barium lanthanum rhodium oxide Ba₂LaRhO₆ in #225, S_O center, 1-in-18 replacement
functional: MACE-MPA-0 (machine-learned potential)
energy of substitution: 2.43 eV

Ag₈As₈K₁₁Na₄Sr in #8
functional: r2SCAN
unit-cell edge length a: 15.76 Å
unit-cell parameter b: 11.79 Å
c lattice constant: 12.43 Å